monoclinic hafnia (#14), Sc_{Hf}–W_{Hf} complex, charge -1, spin 1, about C1 symmetry, nucleus: Hf with 7 O at 2.04 to 2.25 Å, 3.42 Å from the atom with the most spin | DD-PBE0 on HSE06 geometries | spin-up minus spin-down electron count in the atom's Voronoi cell: 0.006 electrons
low-density amorphous InGaZnO4 (mass density 5.24 g/cm³) containing an H_i defect, 168-atom sample no. 6, Fermi level at the conduction band minimum, against ½H2 | DD-PBE0 (remark: a learned potential made the glass; not checked against measurements; includes a lasting rearrangement of the glass) | formation energy of a hydroxyl with two nearby trapped electrons at the most stable site in charge state -1: -0.76 eV
Si on Ga's site with added H near the interface of Al2O3 on GaN(0001), 0.9 Å into the GaN from interface 1, the Ga face, (0001), of GaN against Al2O3 | TASK (remark: one site in one model; shallow levels aren't counted; the passivant doesn't stay bonded at the defect) | stable charge state at the VBM of GaN: 2 e | equilibrium charge state with EF at the conduction band edge of GaN: 0.00 e
rutile tin dioxide, In_{Sn}–H_{i} complex, charge +1, spin 1/2, about C1 symmetry, nucleus: In with 6 O at 2.06 to 2.31 Å, part of the defect, 2.3 Å from the atom with the most spin | r²SCAN on HSE06 geometries | quadrupolar coupling constant CQ of ¹¹⁵In: 201 MHz | spin-up minus spin-down electron count in the atom's Voronoi cell: -0.005 electrons
aluminum nitride, Si_{Al}–Zr_{Al} complex, charge 0, spin 1, about C1 symmetry, nucleus: Zr with 5 N at 2.12 to 2.67 Å, part of the defect and with the most spin | DD-PBE0 on HSE06 geometries (remark: hardly checked against measurements for such a metal; the orbital term is left out, and may be large; the isotropic part lacks core polarization) | anisotropic component (A∥ − A_iso)/2 of the ⁹¹Zr hyperfine tensor: -6.28 MHz
neutral Os atom interacting with a neutral Ir atom in vacuum, lowest electronic state found, classical scattering by the repulsive part of the potential, Os striking Ir at rest, by laboratory energy | scalar-relativistic r²SCAN (remark: not checked against measurements) | Sn(E = 199 eV): 516 eV Å² | Sn(E = 597 eV): 1080 eV Å² | Sn(E = 1990 eV): 2200 eV Å² | Sn(E = 5969 eV): 3900 eV Å²
(0001)-oriented wurtzite ZnO between short-circuited (110)-oriented CoAl electrodes, 8 cation planes thick, CsCl-type CoAl strained to fit the film, single domain, at the interface that the polarization points away from | r²SCAN+rVV10 (remark: not checked against measurements; an interface reacted) | area-normalised count of contacts from film zinc to electrode cobalt: 11.1 per nm² | minimum distance between Zn in the film and Co in the electrode: 2.51 Å | mean separation of film Zn and electrode Co atoms in contact across the interface: 2.62 Å | area-normalised count of contacts from film zinc to electrode aluminum: 11.1 per nm² | minimum distance between Zn in the film and Al in the electrode: 2.71 Å | mean separation of film Zn and electrode Al atoms in contact across the interface: 2.80 Å
Si4O5N2 on Si(001), Si atom (bonded to 1 O at 1.61 Å, 2 N at 1.74 to 1.76 Å and 1 Cl at 2.04 Å; bonded to the added Cl; 1.8 Å into the amorphous Si4O5N2 from the interface) at a Si dangling bond (backed by two N and one O) with added Cl (charge 0; 2.3 Å into the amorphous Si4O5N2 from the interface) in a stack | PBEsol ΔSCF on HSE06 geometries (remark: atoms' shifts narrowly missed their lab check; one small model of the interface; the frozen core made Si's shifts 12% too large in test molecules; includes this model's interface dipole) | ΔEB(Si 2p) referenced to the mean EB inside the Si without the defect: 3.16 eV | initial-state (IS) core-level shift ΔEIS of Si 2p, with the mean binding energy inside the defect-free silicon taken as zero: 1.70 eV | total minus initial-state Si 2p binding energy shift, both relative to the interior average of the defect-free Si: 1.46 eV
bare Rh(111), ordered monolayer of the thiol C10H5F17S (R-SH → RS* + ½ H2, R = 1H,1H,2H,2H-perfluorodecyl) | BEEF-vdW on rev-vdW-DF2 geometries (remark: not checked against measurements; a small difference, which magnifies errors) | grafting energy per additional molecule between grafting densities of 2.30 and 2.68 nm⁻² (negative = favourable): -3.6 eV | grafting energy per additional molecule between grafting densities of 2.68 and 3.22 nm⁻² (negative = favourable): -2.4 eV
amorphous phase of In-Ga-Zn-O with 1:3:6 cation stoichiometry, Zn atom (bonded to 4 O; 3.09 Å from the defect) at interstitial H (charge +1; as a hydroxyl; nearest metals Zn at 2.4 Å, Zn at 2.4 Å, Zn at 2.5 Å, In at 2.8 Å and Ga at 2.8 Å) | DFT-r2SCAN (remark: such values missed their lab check; a learned potential made the glass; includes a lasting rearrangement of the glass) | QCC C_Q for Zn-67: -16.4 MHz | EFG asymmetry parameter η: 0.29
gallium arsenide, Te_{As}–V_{Ga} complex, charge 0, spin 1, about C3v symmetry, nucleus: Ga with 4 As at 2.45 to 2.46 Å, 4.85 Å from the atom with the most spin, mean of 3 alike | DD-PBE0 on HSE06 geometries (remark: the ground state is unsure; probably depends on the cell's size) | spin-up minus spin-down electron count in the atom's Voronoi cell: 0.000 electrons
non-crystalline In-Ga oxide of metal composition In:Ga = 1:5, O atom (neighbours Ga at 1.75 Å (which has 4 O), Ga at 1.76 Å (4 O); 1.56 Å from the defect) at an O vacancy (charge +2; the missing O was bonded to 2 Ga; nearest metals Ga at 2.7 Å, Ga at 2.7 Å, Ga at 2.9 Å, Ga at 2.9 Å and Ga at 3.4 Å), 1 eV broadening, energy scale calibrated to ZnO's measured peak | LAK with a full core hole on r²SCAN geometries (remark: not checked against measurements; a learned potential made the glass; includes a lasting rearrangement of the glass) | X-ray absorption cross-section σ at O K-edge peak 1 of 4: 0.80 Mb | absolute height of the 2nd of 4 peaks in the oxygen K-edge absorption spectrum: 0.85 Mb | photoabsorption cross-section σ at the 3rd of 4 O K-edge peaks: 0.50 Mb | O K-edge absorption cross section at the 4th of 4 peaks: 0.41 Mb